Q: What does r²SCAN on r²SCAN+rVV10 geometries give for a C atom (in C2H3O2; bonded to 2 O and C) of reacted acetic acid (split into C2H3O2 (on Si) and H (on N)) on a-Si₃N₄ with 4.3 F/nm² and 4.3 NH/nm² (coverage 0.86 per nm²) (remark: one small patch, and a learned potential made the glass; the surface is metastable, as it has a lower form; other products may be lower; less sure, as electrons probably drifted into a level that the hole pulls down)?
A: The net Bader charge of the core-ionized carbon atom, core-hole charge included is 0.45 e and the increase in the adsorbate's Bader electron population with the core hole (an overestimate of the charge transfer) is 0.24.

Task: estimate the r²SCAN+rVV10 result for the reaction S-S + HCl → S-Cl + H-S of one molecule with one S-S bond in GeS₂ with an amorphous structure (at one 2.05 Å bond picked for a low transition state, with the attacked S bonded to 1 S and 1 Ge, and the leaving S to 1 S and 1 Ge at an angle of 100° to the bond) (remark: this method missed its lab check on reaction energies; a learned potential made the glass; the attacked bond doesn't fully break).
Answer: ΔE_r with respect to the isolated gas molecule and the empty glass host (exothermic if < 0) 0.96 eV

Q: What does RPBE//r²SCAN+rVV10 give for the removal of one surface atom as GaBr(g) on GaAs(110) slab, initially bare, with Br surface coverage of 5.9 atoms per square nanometre (1.35 nm² cell) (remark: not checked against measurements; a rebuilt layer, which a real surface needn't reach; an upper bound)?
A: The removal energy at the easiest site found, with any ligands taken from the surface is 1.07 eV.

Task: estimate the r²SCAN result for a defect pair of silicon on the aluminum site and carbon on the oxygen site in alpha-Al₂O₃ [No. 167] (charge +2, C1 symmetry, atom: the defect's Si, with 5 O and 1 C as neighbours).
Answer: on-site force constant along the stiffest axis (all other atoms fixed) 38.3 eV/Å², second-largest eigenvalue of the single-atom Hessian (all other atoms frozen) 26.5 eV/Å² and on-site IFC (softest axis, other atoms fixed) 21.4 eV/Å²